Computed values

| formula | space group | system | theory | calculated E_g (direct) [eV] |
|---|---|---|---|---|
| Sc2O2S | P-3m1 | +3% biaxial strain in the (0001) plane, other dimensions held | HSE06 | 3.846 |
| BaSr2ZnSi2O8 | P-3m1, #164 | under biaxial strain of -1.5% in the (11-20) plane | HSE06 | 6.630 |